Calculated properties

Q: What does r2SCAN give for a near-interface C–H complex (C on the Si site) in HfO2/Si(001) (3.2 Å deep in Si, interface 1, top HfO2/Si(001) interface) (remark: one site in one model; the passivant doesn't stay bonded at the defect; its depth differs with its charge; not checked against measurements)?
A: The passivation reaction energy (negative if exothermic) exchanging atoms with H2 molecules (Fermi level at mid-gap of Si) is -0.41 eV.